Simulation summary

## Rh-Cu-Ag compound RhCuAg in P4/nmm, No. 129
r2SCAN results
L* (CIELAB colour): 87
CIE a*: 2
b* (CIELAB color): 3
CIELAB chroma C*: 3